Relaxed structures from a DFT study of Ga on As's site near the interface of Al2O3 on In0.5Ga0.5As(110)

They can include metastable forms and reference structures, such as a clean host or a free molecule. Learned potentials proposed many of the starting structures, and made any amorphous part.

A periodic cell (Al60As53Ga31H4In24O90, charge +3, net moment 1 μB), relaxed in r2SCAN:
262
Lattice="11.849 0 0 0 12.4576 0 0.4713 -0.3127 30.4117" pbc="T T T"
As 1.653 4.123 0.112
As 1.625 8.225 0.161
As 7.339 8.272 0.161
As 1.628 12.432 0.295
As 7.817 4.162 0.425
Ga 3.089 6.185 0.459
Ga 9.06 1.92 0.636
Ga 8.881 6.477 0.657
Ga 8.911 10.045 0.715
Ga 2.753 2.091 0.84
Ga 2.728 10.292 0.789
As 7.715 12.295 0.775
H 8.524 12.309 2.057
In 0.203 4.117 2.311
In 0.261 8.211 2.398
In 6.039 8.195 2.438
In 6.107 4.149 2.466
As 10.43 6.191 2.545
In 0.148 12.343 2.466
As 10.477 2.019 2.624
As 4.448 2.102 2.604
As 4.425 6.144 2.559
As 4.391 10.24 2.596
As 10.431 10.227 2.627
In 5.827 12.38 2.65
As 1.681 4.083 4.538
Ga 8.988 1.982 4.628
As 7.653 4.067 4.598
Ga 3.111 6.116 4.622
Ga 9.022 6.146 4.604
As 1.738 8.184 4.579
As 7.622 8.201 4.563
Ga 8.976 10.275 4.627
As 1.717 12.364 4.599
As 7.595 12.363 4.629
Ga 3.045 2.019 4.656
Ga 3.053 10.275 4.667
In 0.102 4.038 6.619
In 6.034 8.179 6.643
In 11.946 8.188 6.601
As 4.425 1.976 6.73
As 10.356 1.962 6.714
In 6.049 4.035 6.671
As 4.446 6.099 6.705
As 10.358 6.113 6.696
As 4.448 10.265 6.716
As 10.363 10.273 6.682
In 0.109 12.353 6.655
In 6.018 12.358 6.703
As 1.676 4.018 8.746
Ga 3.046 6.09 8.722
As 1.695 8.173 8.696
As 7.644 8.168 8.743
Ga 3.054 10.251 8.743
Ga 8.988 10.251 8.718
Ga 3.048 1.953 8.781
Ga 9.005 1.956 8.786
As 7.632 4.014 8.784
Ga 8.993 6.087 8.752
As 1.692 12.328 8.764
As 7.653 12.337 8.762
In 11.921 8.14 10.725
In 6.029 3.995 10.847
In 11.956 3.991 10.837
As 4.432 6.073 10.784
In 6.02 8.141 10.778
As 4.46 10.23 10.803
As 10.346 10.239 10.812
In 6.023 12.326 10.772
In 11.962 12.323 10.845
As 4.424 1.935 10.883
As 10.344 1.926 10.915
As 10.341 6.059 10.856
Ga 8.859 10.132 12.734
Ga 3.113 6.043 12.835
As 1.729 8.157 12.772
As 7.562 -0.126 12.945
As 1.737 3.999 12.915
Ga 8.941 6.019 12.887
As 7.558 8.077 12.94
Ga 3.139 10.207 12.861
As 1.794 12.277 12.889
Ga 3.116 1.934 12.986
Ga 8.972 1.946 12.986
As 7.558 3.983 13.011
In 11.94 8.075 14.755
Ga 9.607 11.124 14.891
In 12.018 12.234 14.89
As 10.547 1.965 15.003
In 12.08 4.091 15.031
As 4.356 6.036 14.972
As 10.3 6.071 14.968
As 4.426 10.131 14.989
In 5.997 8.052 15.054
In 5.991 12.235 15.092
As 4.436 1.915 15.154
In 6.03 3.965 15.161
Ga 2.565 6.37 16.647
As 8.18 12.159 16.657
Ga 2.766 9.996 16.785
Ga 2.838 2.013 17.048
As 1.699 12.261 16.988
As 7.982 3.62 17.073
Ga 9.075 5.841 17.123
As 1.037 8.295 17.07
As 1.513 4.219 17.315
As 7.453 7.754 17.286
Ga 9.898 1.821 17.4
Ga 8.482 9.982 17.526
H 3.514 9.534 18.177
O 3.512 6.708 18.262
O 10.311 9.99 18.277
H 7.27 3.752 18.406
O 10.998 2.901 18.532
O 3.418 1.51 18.908
O 9.998 5.575 18.913
O 10.466 0.571 18.959
O 5.005 4.147 19.116
Al 10.993 11.393 19.149
Al 11.426 4.537 19.233
Al 2.144 0.185 19.339
Al 3.833 5.398 19.39
Al 3.881 8.025 19.402
O 8.056 9.945 19.535
O 5.277 9.143 19.578
Al 7.045 8.449 19.694
Al 9.865 9.109 19.782
O 0.779 11.22 19.757
Al 11.217 1.881 20.035
Al 4.039 2.772 19.995
O 8.807 7.748 19.962
O 6.321 11.676 19.989
O 2.81 4.183 20.22
O 3.239 11.304 20.186
O 1.138 1.391 20.305
Al 9.012 6.088 20.313
O 2.305 8.405 20.297
O 5.955 2.364 20.412
Al 6.259 4.089 20.388
O 0.702 5.713 20.411
O 4.581 6.667 20.404
Al 4.923 10.702 20.368
O 7.361 5.461 20.52
Al 1.911 10.139 20.533
O 11.372 8.595 20.658
O 10.07 10.765 20.729
Al 8.121 11.238 20.748
Al 6.337 0.747 20.798
O 10.939 3.638 20.807
Al 0.846 7.421 20.916
O 8.081 0.571 21.083
O 6.732 8.002 21.432
Al 1.706 4.65 21.525
Al 5.899 6.403 21.59
O 10.682 1.185 21.675
O 3.569 2.207 21.67
Al 1.889 1.824 21.842
O 5.418 4.598 21.874
O 9.847 5.974 21.908
Al 11.233 10.007 21.983
O 5.22 0.423 22.054
O 5.002 10.234 22.105
Al 9.028 1.445 22.245
O 1.237 10.009 22.158
Al 10.208 4.242 22.308
O 7.772 10.516 22.353
O 1.16 3.245 22.537
O 8.75 3.174 22.623
Al 6.462 9.298 22.59
O 2.657 5.495 22.724
O 0.599 7.101 22.709
O 1.434 0.528 22.98
Al 4.824 1.998 23.015
Al 10.663 7.185 23.042
Al 11.485 0.456 23.08
O 10.447 8.916 23.147
O 5.183 6.667 23.161
O 11.049 11.274 23.289
Al 4.753 11.636 23.26
Al 4.357 5.077 23.37
O 8.958 0.46 23.708
Al 1.987 9.697 23.74
O 11.154 4.431 23.764
O 2.904 8.213 23.848
O 6.459 1.975 23.867
Al 1.99 6.651 23.947
Al 7.975 11.414 23.949
O 4.288 3.449 24.045
Al 7.58 3.322 24.13
O 4.094 0.755 24.154
O 6.143 8.782 24.21
O 3.233 10.915 24.156
O 6.274 11.709 24.165
Al 0.482 3.035 24.346
O 11.184 1.606 24.368
Al 4.537 7.694 24.432
Al 2.355 0.602 24.518
O 6.883 4.777 24.646
Al 10.723 10.059 24.596
O 10.158 6.767 24.658
O 3.627 6.056 24.929
O 0.698 9.707 24.908
O 8.868 10.28 24.939
O 2.082 2.279 24.966
Al 9.499 1.305 25.245
Al 5.999 0.652 25.306
Al 11.259 5.376 25.311
O 8.816 2.948 25.354
O 0.93 6.435 25.413
Al 3.71 2.844 25.6
O 12.111 3.874 25.904
Al 6.568 8.542 25.928
O 7.738 0.478 25.954
Al 3.348 11.069 26.002
O 2.066 -0.169 26.059
O 7.537 7.043 26.068
Al 9.286 7.069 26.186
O 4.833 8.215 26.15
O 5.028 1.838 26.338
Al 6.856 5.347 26.286
O 4.968 11.528 26.295
O 10.776 10.357 26.359
Al 3.795 5.649 26.674
O 3.004 4.028 26.763
O 10.206 5.681 26.788
O 2.53 9.747 26.828
Al 0.657 9.985 26.774
Al 8.995 10.137 26.788
O 10.097 1.454 26.886
O 7.149 9.864 26.932
O 5.389 5.472 27.096
Al 9 3.096 27.162
Al 1.196 6.863 27.171
Al 1.34 3.707 27.316
O 9.456 8.413 27.305
O 7.749 4.356 27.478
O 2.914 7.004 27.452
Al 3.745 8.608 27.537
O 12.153 8.32 27.591
Al 7.941 0.379 27.731
Al 5.776 10.784 27.703
Al 1.768 0.343 27.85
O 0.957 1.996 27.836
O 0.752 5.321 27.979
O 0.497 11.486 27.966
O 9.092 11.503 27.981
Al 4.973 1.257 28.096
O 3.415 0.568 28.249
O 6.299 -0.073 28.3
Al 11.097 1.885 28.254
O 8.038 2.035 28.259
O 10.417 3.537 28.331
Al 10.866 5.242 28.379
O 4.738 9.647 28.488
Al 10.674 8.287 28.64
Al 6.95 3.369 28.843
Al 10.73 11.511 28.807
O 5.425 2.627 29.028
O 10.514 6.64 29.374
O 10.698 0.742 29.517
O 10.585 9.843 29.51
H 4.64 5.884 29.734

A periodic cell (Al60As53Ga31H4In24O90, charge +4), relaxed in r2SCAN:
262
Lattice="11.849 0 0 0 12.4576 0 0.4713 -0.3127 30.4117" pbc="T T T"
As 1.669 4.127 0.114
As 1.641 8.222 0.161
As 7.341 8.274 0.167
As 1.645 12.434 0.291
As 7.824 4.162 0.424
Ga 3.105 6.185 0.461
Ga 9.066 1.921 0.632
Ga 8.885 6.478 0.656
Ga 8.913 10.046 0.716
Ga 2.772 2.094 0.831
Ga 2.744 10.292 0.776
As 7.723 12.296 0.781
H 8.537 12.313 2.061
In 0.213 4.117 2.304
In 0.271 8.21 2.39
In 6.047 8.195 2.44
In 6.119 4.149 2.461
As 10.441 6.191 2.542
In 0.159 12.342 2.453
As 10.49 2.018 2.62
As 4.463 2.102 2.604
As 4.439 6.143 2.565
As 4.404 10.24 2.593
As 10.444 10.227 2.623
In 5.838 12.379 2.648
As 1.695 4.082 4.535
Ga 3.058 2.02 4.646
Ga 9.005 1.983 4.619
As 7.671 4.067 4.593
Ga 3.121 6.115 4.619
Ga 9.038 6.144 4.596
As 1.752 8.183 4.572
As 7.64 8.2 4.564
Ga 8.988 10.274 4.615
As 1.733 12.365 4.588
As 7.612 12.364 4.629
Ga 3.063 10.275 4.656
In 0.125 4.039 6.614
In 0.113 8.183 6.587
In 6.046 8.177 6.635
In 0.126 12.355 6.636
As 4.444 1.979 6.724
As 10.377 1.963 6.711
In 6.065 4.037 6.655
As 4.462 6.099 6.705
As 10.377 6.109 6.694
As 4.464 10.263 6.709
As 10.385 10.272 6.669
In 6.03 12.358 6.693
As 1.705 4.023 8.749
Ga 3.076 6.098 8.724
Ga 9.01 6.085 8.739
As 1.712 8.172 8.687
As 7.66 8.164 8.741
Ga 3.073 10.244 8.729
Ga 8.998 10.243 8.684
As 1.725 12.331 8.74
Ga 3.074 1.957 8.768
Ga 9.021 1.962 8.77
As 7.648 4.013 8.774
As 7.678 12.335 8.758
In 11.944 8.121 10.714
In 6.012 12.306 10.726
In 11.988 -0.11 10.798
In 6.053 3.992 10.835
In 11.972 3.999 10.823
As 4.473 6.078 10.794
In 6.075 8.143 10.801
As 4.476 10.206 10.804
As 10.399 10.253 10.767
As 4.447 1.93 10.891
As 10.356 1.933 10.909
As 10.349 6.058 10.852
Ga 8.866 10.221 12.615
Ga 3.15 6.025 12.839
As 1.757 8.127 12.753
As 1.815 12.254 12.842
As 1.753 3.985 12.902
Ga 8.979 6.035 12.896
Ga 3.156 10.177 12.859
As 7.547 -0.112 12.986
Ga 3.129 1.929 12.984
Ga 8.974 1.989 12.961
As 7.558 4.014 13.016
As 7.641 8.142 12.991
In 12.014 7.962 14.754
Ga 9.441 11.566 14.844
In 12.075 12.255 14.849
As 10.513 1.92 15.038
In 0.267 4.041 15.027
As 4.378 6.043 14.982
As 10.321 6.006 14.983
As 4.411 10.11 14.994
In 6.021 8.061 15.071
In 5.92 12.236 15.141
As 4.417 1.933 15.159
In 6.039 3.967 15.174
Ga 2.576 6.36 16.66
Ga 2.755 9.976 16.794
As 8.055 12.226 16.768
As 1.687 12.243 16.982
Ga 2.823 2.016 17.059
As 7.984 3.635 17.084
Ga 9.085 5.852 17.146
As 1.025 8.28 17.078
As 1.512 4.208 17.317
As 7.477 7.777 17.285
Ga 9.884 1.845 17.454
Ga 8.489 10.013 17.53
H 3.514 9.544 18.177
O 3.507 6.705 18.276
O 10.305 10.018 18.278
H 7.247 3.75 18.401
O 11.009 2.92 18.55
O 3.401 1.506 18.902
O 9.994 5.586 18.926
O 10.458 0.59 18.967
O 5.002 4.147 19.124
Al 10.983 11.41 19.172
Al 11.419 4.554 19.267
Al 2.131 0.183 19.353
Al 3.834 5.398 19.409
Al 3.877 8.023 19.42
O 8.055 9.956 19.534
O 5.271 9.145 19.577
Al 7.042 8.46 19.703
Al 9.863 9.119 19.783
O 0.777 11.231 19.757
Al 4.032 2.768 19.999
O 8.803 7.757 19.962
O 6.314 11.677 19.996
Al 11.214 1.896 20.061
O 2.802 4.182 20.221
O 3.23 11.304 20.185
O 1.132 1.396 20.313
Al 9.001 6.098 20.329
O 2.297 8.409 20.297
O 5.945 2.361 20.413
Al 6.252 4.088 20.406
O 0.696 5.712 20.414
O 4.577 6.67 20.418
Al 4.917 10.704 20.377
O 7.354 5.462 20.522
Al 1.901 10.141 20.541
O 11.371 8.604 20.653
O 10.068 10.773 20.735
Al 6.33 0.746 20.81
O 10.923 3.645 20.824
Al 8.112 11.241 20.761
Al 0.838 7.424 20.925
O 8.075 0.575 21.09
O 6.729 8.007 21.436
Al 1.707 4.651 21.537
Al 5.896 6.407 21.603
O 10.673 1.187 21.684
O 3.561 2.205 21.67
Al 1.882 1.825 21.855
O 5.414 4.602 21.884
O 9.837 5.979 21.919
Al 11.225 10.008 21.995
O 5.205 0.419 22.057
O 4.993 10.231 22.109
O 1.23 10.01 22.163
Al 9.017 1.448 22.258
Al 10.192 4.247 22.328
O 7.767 10.517 22.361
O 1.153 3.248 22.542
O 8.736 3.177 22.633
Al 6.457 9.301 22.601
O 2.657 5.498 22.73
O 0.592 7.101 22.712
O 1.423 0.528 22.986
Al 4.814 1.995 23.024
Al 11.474 0.457 23.093
Al 10.658 7.185 23.056
O 5.18 6.671 23.171
O 10.439 8.915 23.152
O 11.041 11.273 23.298
Al 4.742 11.634 23.268
Al 4.359 5.08 23.387
O 8.953 0.459 23.715
Al 1.979 9.696 23.75
O 11.147 4.435 23.774
O 6.45 1.97 23.868
O 2.897 8.213 23.854
O 4.277 3.446 24.049
Al 1.987 6.651 23.957
Al 7.968 11.415 23.963
Al 7.564 3.321 24.143
O 4.084 0.753 24.16
O 6.137 8.785 24.219
O 3.226 10.913 24.163
O 6.266 11.707 24.169
O 11.174 1.61 24.375
Al 0.474 3.037 24.357
Al 4.532 7.699 24.442
Al 2.345 0.603 24.526
Al 10.715 10.058 24.607
O 6.858 4.773 24.657
O 10.152 6.768 24.67
O 3.624 6.056 24.938
O 0.689 9.705 24.914
O 8.862 10.278 24.948
O 2.073 2.28 24.971
Al 5.988 0.644 25.317
Al 9.489 1.307 25.253
Al 11.254 5.378 25.323
O 8.804 2.949 25.362
O 0.926 6.435 25.42
Al 3.703 2.844 25.607
O 12.104 3.876 25.914
Al 6.562 8.543 25.938
O 7.731 0.472 25.958
Al 3.343 11.07 26.009
O 2.058 -0.17 26.065
O 7.53 7.043 26.074
Al 9.278 7.07 26.198
O 4.827 8.219 26.159
O 5.023 1.84 26.344
Al 6.846 5.349 26.296
O 4.963 11.531 26.3
O 10.77 10.358 26.37
Al 3.79 5.65 26.685
O 2.999 4.029 26.769
O 10.2 5.682 26.798
O 2.524 9.748 26.835
Al 0.651 9.986 26.782
Al 8.988 10.137 26.798
O 10.089 1.455 26.893
O 7.142 9.866 26.943
O 5.383 5.476 27.113
Al 8.992 3.099 27.17
Al 1.191 6.864 27.178
Al 1.336 3.708 27.323
O 9.448 8.413 27.316
O 7.741 4.358 27.486
O 2.909 7.006 27.46
Al 3.738 8.61 27.547
O 12.149 8.321 27.6
Al 7.934 0.38 27.737
Al 5.769 10.786 27.712
O 0.953 1.998 27.843
Al 1.763 0.345 27.853
O 0.748 5.321 27.987
O 0.492 11.489 27.974
O 9.086 11.504 27.991
Al 4.968 1.259 28.103
O 6.293 -0.071 28.308
O 3.41 0.571 28.253
Al 11.092 1.887 28.257
O 8.029 2.036 28.264
O 10.41 3.537 28.339
Al 10.862 5.241 28.387
O 4.727 9.653 28.5
Al 10.67 8.289 28.646
Al 6.941 3.37 28.848
Al 10.725 11.513 28.809
O 5.417 2.626 29.042
O 10.513 6.641 29.383
O 10.696 0.744 29.524
O 10.583 9.845 29.516
H 4.666 5.886 29.747

A periodic cell (Al60As53Ga31H4In24O90, charge +3, net moment 1 μB), relaxed in r2SCAN:
262
Lattice="11.849 0 0 0 12.4576 0 0.4713 -0.3127 30.4117" pbc="T T T"
As 1.662 4.021 0.137
As 7.378 8.248 0.157
As 1.643 12.377 0.309
As 7.855 4.136 0.417
Ga 3.227 5.914 0.46
As 1.893 8.136 0.452
Ga 9.109 1.893 0.628
Ga 8.921 6.452 0.653
Ga 8.938 10.038 0.702
Ga 2.843 10.347 0.845
As 7.752 12.277 0.813
Ga 2.805 2.009 0.858
H 8.57 12.294 2.09
In 0.255 4.063 2.365
In 6.112 8.156 2.449
In 6.177 4.091 2.476
As 10.46 6.129 2.549
In 0.243 8.169 2.502
In 0.208 12.3 2.515
As 10.518 1.971 2.63
As 4.492 2.063 2.624
As 4.482 6.106 2.584
As 10.456 10.207 2.62
As 4.471 10.206 2.662
In 5.899 12.358 2.73
As 1.719 4.028 4.581
As 7.711 4.019 4.607
Ga 3.141 6.056 4.645
Ga 9.076 6.098 4.631
As 1.79 8.145 4.63
As 7.671 8.152 4.58
Ga 9.022 10.23 4.642
As 1.762 12.324 4.644
Ga 9.053 1.931 4.66
Ga 3.101 1.973 4.694
Ga 3.102 10.243 4.729
As 7.648 12.32 4.712
In 0.155 3.978 6.684
In 6.107 3.981 6.68
As 4.497 6.042 6.698
As 10.415 6.065 6.719
In 6.077 8.126 6.664
In 0.14 8.152 6.66
As 10.402 10.234 6.683
In 0.157 12.31 6.711
As 4.48 1.926 6.758
As 10.393 1.913 6.754
As 4.507 10.222 6.764
In 6.078 12.315 6.819
Ga 3.098 6.016 8.725
As 1.787 8.12 8.706
Ga 9.008 10.211 8.708
Ga 3.135 1.864 8.839
As 1.743 3.936 8.788
As 7.688 3.981 8.775
Ga 9.042 6.06 8.783
As 7.671 8.128 8.75
Ga 3.127 10.219 8.816
As 1.738 12.271 8.81
Ga 9.05 1.91 8.851
As 7.685 12.293 8.905
In 0.166 8.122 10.732
As 10.411 10.186 10.724
In 6.057 3.94 10.81
As 4.447 6.021 10.781
In 6.03 8.085 10.783
As 4.534 1.828 10.935
In 11.971 3.965 10.855
As 10.389 6.048 10.874
As 4.514 10.204 10.906
In 12.004 12.283 10.901
As 10.379 1.885 10.966
In 6.201 12.208 11.077
Ga 9.143 9.744 12.732
Ga 3.051 6.134 12.793
As 1.715 8.244 12.839
Ga 3.102 1.935 12.949
As 7.582 3.855 12.938
As 1.765 4.029 12.9
Ga 8.951 5.888 12.904
As 7.555 7.927 12.912
Ga 3.201 10.278 12.994
As 1.781 12.303 12.963
Ga 9.06 1.839 13.098
As 7.874 12.111 13.34
In 11.644 8.324 14.622
Ga 9.983 10.684 14.839
In 11.934 -0.118 14.94
In 5.82 4.137 14.86
As 10.349 6.051 14.942
As 4.282 6.236 14.896
In 0.283 4.12 15.032
As 4.377 2.013 15.085
As 10.555 2.076 15.092
In 6.039 8.171 15.057
As 4.625 10.372 15.113
In 6.249 0.164 15.436
Ga 2.491 6.429 16.601
Ga 2.792 10.042 16.727
Ga 9.127 9.58 16.815
As 7.502 3.863 16.889
As 1.002 8.38 16.914
As 1.727 -0.153 16.963
Ga 2.846 2.039 17.038
Ga 9.102 5.808 17.06
As 7.51 7.727 17.246
As 1.516 4.247 17.33
Ga 9.908 1.701 17.444
As 7.474 1.498 17.635
H 6.594 4.407 17.951
O 3.458 6.727 18.218
H 3.405 9.51 18.187
O 10.348 9.937 18.272
O 10.923 2.881 18.528
O 10.541 0.509 18.912
O 3.421 1.527 18.912
O 9.952 5.516 18.857
O 4.952 4.152 19.143
Al 11.019 11.334 19.144
Al 11.401 4.514 19.197
Al 2.146 0.185 19.314
Al 3.837 8.048 19.35
Al 3.763 5.412 19.353
O 5.258 9.144 19.525
Al 7.05 8.498 19.629
O 8.065 9.945 19.603
O 0.808 11.212 19.722
Al 9.753 9.142 19.768
O 8.779 7.713 19.888
Al 11.207 1.858 20.013
Al 3.995 2.79 20.014
O 6.303 11.679 19.954
O 2.764 4.194 20.227
O 3.244 11.309 20.186
O 1.124 1.389 20.286
Al 8.979 6.07 20.26
O 2.261 8.405 20.281
Al 4.923 10.695 20.335
Al 6.206 4.121 20.416
O 0.66 5.732 20.393
O 4.525 6.684 20.361
O 7.336 5.448 20.477
Al 1.916 10.143 20.521
O 5.891 2.423 20.554
Al 6.325 0.775 20.707
O 11.288 8.587 20.671
O 10.089 10.799 20.715
Al 8.095 11.249 20.74
O 10.949 3.637 20.791
Al 0.791 7.441 20.887
O 8.058 0.582 21.069
O 6.716 8.018 21.384
Al 1.655 4.672 21.516
Al 5.842 6.456 21.549
O 10.657 1.189 21.655
O 3.531 2.203 21.673
Al 1.856 1.83 21.823
O 5.382 4.669 21.877
O 9.818 5.978 21.867
O 5.242 0.432 22.018
Al 11.197 10.007 21.968
O 1.207 10.02 22.137
O 5.007 10.239 22.081
Al 9 1.456 22.223
Al 10.193 4.253 22.272
O 7.772 10.535 22.364
O 1.137 3.251 22.528
O 8.738 3.187 22.61
Al 6.47 9.303 22.557
O 2.614 5.506 22.725
O 0.566 7.118 22.693
O 1.411 0.538 22.966
Al 4.839 2.012 22.955
Al 10.625 7.201 22.998
Al 11.461 0.463 23.061
O 5.134 6.72 23.127
O 10.423 8.932 23.163
Al 4.765 11.656 23.217
Al 4.326 5.113 23.347
O 11.033 11.283 23.288
O 8.943 0.479 23.697
O 11.135 4.446 23.732
Al 1.961 9.726 23.712
O 2.873 8.243 23.843
O 6.456 2 23.864
Al 1.957 6.683 23.92
Al 7.962 11.43 23.94
O 4.291 3.473 24.01
O 4.102 0.78 24.122
Al 7.579 3.348 24.115
O 3.222 10.939 24.119
O 6.146 8.801 24.188
O 6.261 11.729 24.169
O 11.17 1.621 24.348
Al 0.468 3.048 24.307
Al 4.516 7.732 24.407
Al 2.363 0.619 24.478
O 10.13 6.767 24.623
Al 10.713 10.079 24.597
O 6.881 4.797 24.651
O 3.615 6.088 24.919
O 0.693 9.737 24.908
O 2.073 2.292 24.951
O 8.864 10.316 24.952
Al 9.494 1.327 25.222
Al 6 0.703 25.264
O 8.812 2.97 25.345
Al 11.24 5.393 25.27
O 0.91 6.459 25.399
Al 3.71 2.859 25.553
O 7.724 0.508 25.947
O 12.097 3.895 25.864
Al 6.563 8.562 25.901
O 2.077 -0.15 26.027
Al 3.34 11.067 25.955
O 7.527 7.06 26.061
O 4.825 8.244 26.125
Al 9.274 7.078 26.155
O 5.012 1.85 26.324
Al 6.846 5.364 26.287
O 4.941 11.521 26.303
O 10.774 10.351 26.379
O 3.008 4.045 26.729
Al 3.793 5.671 26.653
O 10.213 5.706 26.769
O 2.527 9.761 26.818
Al 0.661 9.994 26.768
Al 8.981 10.146 26.785
O 10.095 1.462 26.866
O 7.138 9.869 26.934
Al 8.99 3.102 27.147
O 5.383 5.513 27.104
Al 1.194 6.864 27.146
Al 1.34 3.715 27.246
O 9.451 8.413 27.287
O 7.739 4.363 27.478
O 2.909 7.022 27.462
Al 3.75 8.624 27.508
O 12.182 8.327 27.631
Al 7.92 0.386 27.716
Al 5.757 10.788 27.699
Al 1.771 0.376 27.778
O 0.952 2.02 27.803
O 0.51 11.516 27.948
O 0.767 5.313 27.962
O 9.081 11.515 27.98
Al 4.958 1.269 28.078
Al 11.094 1.899 28.227
O 6.282 -0.067 28.297
O 3.388 0.612 28.272
O 8.044 2.036 28.256
O 10.413 3.549 28.311
Al 10.876 5.249 28.35
O 4.729 9.64 28.5
Al 10.66 8.29 28.615
Al 6.957 3.365 28.841
Al 10.733 11.52 28.772
O 5.429 2.63 29.022
O 10.547 6.644 29.365
O 10.715 0.75 29.499
O 10.598 9.849 29.489
H 4.724 5.741 29.706
